Calculated properties

r2SCAN+rVV10 run on Li3Rh4AgCd4Sn4 in P-43m finished: bulk modulus K = 100 GPa